4H-SiC, silicon vacancy paired with interstitial fluorine, 4H polytype, charge -1, spin 1, on the hexagonal site of Si, about Cs symmetry, nucleus: C with 3 Si at 1.81 to 1.83 Å, with the most spin, mean of 3 alike; r2SCAN on HSE06 geometries (remark: in a test radical the isotropic part was over 25% off the all-electron value); isotropic ¹³C hyperfine coupling constant 71.9 MHz; ¹³C anisotropic hyperfine parameter b (A∥ = a + 2b) 24.9 MHz